Calculated properties

According to r2SCAN+rVV10, a neutral vacant K site (Va_K) in RbK5S3 (Imm2, no. 44) (μ_K at the K-rich limit) has a defect formation enthalpy ΔH_f of 3.03 eV.

According to HSE06, Sr2Hf2Ta2O11 (P21/c) has a ΔH_f of -3.30 eV per atom.